Simulation summary

crystal	space group	case	functional	remark	result
Ti5VC6	C2/m	(010) surface, 13.6 Å film	PBE	-	workfunction 3.35 eV
Rh2S3 (dirhodium trisulfide)	-	(0001)-oriented film, t ≈ 8 Å, outermost Rh atoms replaced with In	rSCAN	-	ionization energy 5.67 eV
SnCu2Ag (11-20) surface	P-6m2	8.1 Å slab	rev-vdW-DF2	doubtful: it includes the strain energy of another functional's geometry	specific surface energy 0.95 J m⁻²
WMoGeSi3	P4mm	neutral Si vacancy (next to 1 Ge, 1 Mo, 4 Si and 4 W), 24-atom cell, from the pure elements	PBE	doubtful: it includes the strain energy of another functional's geometry	formation enthalpy 2.53 eV
fluorite-type magnesium difluoride	-	-	PBEsol	-	highest Γ-point phonon frequency of the simulation cell 469.8 cm^-1
PbSi5Ge6	P3m1	Bi substituting for Ge (site 2 of 6), 1 out of 18	LDA	doubtful: it includes the strain energy of another functional's geometry	substitutional energy 1.34 eV
VF2	P42/mnm	under +0.5% of biaxial strain in the (001) plane	PBEsol	-	maximum site-projected spin moment 2.587 μ_B
TaC (tantalum(IV) carbide)	-	(001)-oriented film, t ≈ 13 Å, outermost Ta atoms replaced with Mo	PBEsol	-	workfunction 4.32 eV